Simulation summary

TaAlO4 (space group C2/m, no. 12)
functional: r2SCAN, fully quasi-harmonic
α_V/3 at 300 K (r2SCAN, full QHA): 3.4 ×10⁻⁶ K⁻¹

Be8Sc3P8 (space group P-3m1, no. 164)
functional: r2SCAN
α_V/3 at 300 K (r2SCAN, full QHA): 9.0 ×10⁻⁶ K⁻¹
proportion of the positive part of the thermal expansion coefficient α at 300 K cancelled by phonons with Grüneisen parameter γ < 0, from the r2SCAN functional: 0.0 %

RhLuC2 (space group Amm2, no. 38)
functional: r2SCAN
α_V/3 at 300 K (r2SCAN, full QHA): 9.5 ×10⁻⁶ K⁻¹
proportion of the positive part of the thermal expansion coefficient α at 300 K cancelled by phonons with Grüneisen parameter γ < 0, from the r2SCAN functional: 0.0 %

Cu3Y3Sb4 (space group I-43d, no. 220)
functional: r2SCAN
α_V/3 at 300 K (r2SCAN, full QHA): 15.3 ×10⁻⁶ K⁻¹
magnitude of negative relative to positive mode contributions to the thermal expansion coefficient at 300 K (r2SCAN): 0.0 %